Simulation summary

Within r2SCAN on r2SCAN+rVV10 geometries, a Cl atom (bonded to Si) of intact adsorbed SiHCl3 on pristine RuAl(110) (areal coverage of 1.00 per square nanometer) (remark: at best metastable, as a reacted form is lower) is found to have a ground-state q_Bader(Cl) of -0.74 e. the reaction cyclo[CH2CH2CH2CHCH]* → cyclo[CH2CH2CHCHCH]* + H* on Si-terminated hexagonal MoSi2(10-11) was studied in harmonic transition-state theory on rev-vdW-DF2 (remark: this method missed its lab check on barriers; a much lower path may exist), where its lg(k_fwd/s⁻¹) at 200 °C equals -1.3, its lg(k_fwd/s⁻¹) at 300 °C equals 1.3, its lg(k_fwd/s⁻¹) at 400 °C equals 3.2, its log10 kb (s⁻¹ per site, unit coverages) at 300 °C equals 5.4 and its log10 of the reactive sticking probability at 300 °C equals -4.5. the reaction RuCp2* → Ru(Cp)* + (Cp)* on Ru(0001) precovered with 1.9 (Cp) per nm² (slab cell with a surface area of 1.59 nm²) was studied in RPBE//rev-vdW-DF2 (remark: DFT didn't follow the whole path; it binds differently on the clean surface; the clean surface's value is doubtful), where its difference in gas-referenced transition-state energy between the covered and clean surfaces (covered − clean) equals 0.95 eV. The etch step HF(g) → F (on 1 In) + H (on 1 As) (HF splitting its H-F bond, starting over In and As) on clean In0.5Ga0.5As(110) (A_cell = 1.46 nm²) was studied in r2SCAN+rVV10 (remark: the alloy is an ordered stand-in), where its scissile F–H bond length in the transition structure equals 1.40 Å and its ν_imag(TS) (lower bound) equals 630 cm^-1. Within r2SCAN+rVV10 on rescaled r2SCAN geometries, F migration by the interstitial mechanism in Al (Fm-3m) (remark: not checked against measurements) is found to have a migration barrier for 3D diffusion without ZPE correction of 0.59 eV and a ZPE-corrected 3D migration barrier (ZPE from r2SCAN) of 0.59 eV. Y on Al's site in wurtzite AlN (P63mc) (neutral, averaged over directions) was studied in PBEsol (partly with r2SCAN force constants) + T-matrix and Boltzmann transport (remark: the same calculation in r2SCAN missed its lab check), where its n_defect for a 10% reduction in κL at room temperature equals 2.5e+18 cm⁻³ and its n_defect for a 50% reduction in κL at room temperature equals 5.3e+19 cm⁻³. Within HSE06, interstitial Co in h-BN (P63/mmc) is found to have a shortest Co–N separation, defect charge +2 of 2.21 Å, a shortest Co–N separation, defect charge +1 of 2.24 Å, a shortest Co–B separation, defect charge 0 of 2.04 Å and a shortest Co–B separation, defect charge -1 of 1.89 Å. The V_O–C_Si complex in alpha-quartz silica (charge -1, spin 1/2, about C1 symmetry, nucleus: Si with 5 O at 1.64 to 1.88 Å, 2.79 Å from the atom with the most spin) was studied in PBEsol on HSE06 geometries, where its Voronoi atomic spin population ρ equals 0.020 electrons. The reaction O-SnMe3* + H2O → O-SnMe2(OH)* + CH4 (co-reactant's ligand exchange; following O-H* + SnMe4 → O-SnMe3* + CH4; the grafted Sn is bonded to one O of the surface) on amorphous InGaZnO4 with 6.9 OH/nm² (in-plane supercell area 1.16 nm²) was studied in r2SCAN+rVV10 (remark: one patch of a glass that a learned potential made), where its product-state bond length of the newly formed Sn–O bond equals 1.98 Å. Interstitial Ir in monoclinic HfO2 (P21/c) (charge -1) was studied in r²SCAN (remark: such values missed their lab check), where its initial-state O 1s core-level binding-energy shift relative to the perfect crystal (single atom 2.9 Å from the defect center, highest value among 3 inequivalent sites at that distance) equals -0.15 eV, its initial-state O 1s core-level binding energy shift relative to the pristine crystal for an atom 3.0 Å from the defect center equals -0.16 eV and its initial-state O 1s core-level binding energy shift relative to the pristine crystal for an atom 3.1 Å from the defect center equals -0.14 eV. Mo on Cu's site in Cu2O (Pn-3m) was studied in G0W0@r2SCAN + r2SCAN relaxation energies (remark: spin-orbit coupling matters here, and is left out; less sure for a partly filled d or f shell; a doubtful quasiparticle; not converged with the cell's size; not checked against measurements), where its acceptor level (0/-) above Ev equals 1.46 eV. one Sc atom on a free-standing trigonal-prismatic (1H) NbS2 monolayer lacking one S atom in the upper face and the S atom directly beneath it (transition state for permeation through the layer) was studied in rev-vdW-DF2, where its perpendicular distance from the mid-plane of the sheet equals 0.84 Å, its atoms-in-molecules (AIM) charge on Sc equals 1.61 e, its Hirshfeld moment on Sc equals 0.00 μ_B, its spin moment of the whole cell (N↑ − N↓) equals 0 μ_B, its distance of closest approach between Sc and S atoms equals 2.41 Å and its distance of closest approach between Sc and Nb atoms equals 3.02 Å. Sn on Ga's site with added F near the interface of amorphous SiO2 on amorphous InGaZnO4 (model 2) (z = 2.5 Å into amorphous InGaZnO4, with z = 0 at interface 1) was studied in HSE06 (remark: one site in one model; shallow levels aren't counted; includes a wider rearrangement of the stack; its depth differs with its charge), where its stable charge state q at EF = EV (amorphous InGaZnO4) equals 2 e and its q(EF = E_CBM), a-InGaZnO4 equals 0.00 e. Within RPBE//rev-vdW-DF2, release of N,N'-dimethylacetamidinate from adsorbed Al(Me-amd)(CH3)2 as Me-amd*, leaving Al(CH3)2*, on Al/Rh-terminated RhAl(110) (Me-amd: N,N'-dimethylacetamidinate) (remark: only an estimate, as no saddle converged) is found to have an ETS − E(gas-phase reactant) of 0.45 eV. Within scalar-relativistic Hartree-Fock, an isolated pair of neutral Kr and Bi atoms (lowest electronic state found, relative to the separate atoms) (remark: not checked against measurements; lacks spin-orbit coupling, which matters here) is found to have a potential energy of interaction with the atoms 1.1 Å apart of 189.3 eV, a potential energy of interaction with the atoms 1.2 Å apart of 129.2 eV, a potential energy of interaction with the atoms 1.3 Å apart of 89.97 eV, a potential energy of interaction with the atoms 1.4 Å apart of 63.45 eV, a potential energy of interaction with the atoms 1.5 Å apart of 45.12 eV and a potential energy of interaction with the atoms 1.6 Å apart of 32.30 eV. gaseous AsF2⁻ (singlet, anion of: arsenic difluoride) was studied in r2SCAN-D4//ωB97X-D3(BJ), where its E(triplet) − E(singlet) equals 0.22 eV.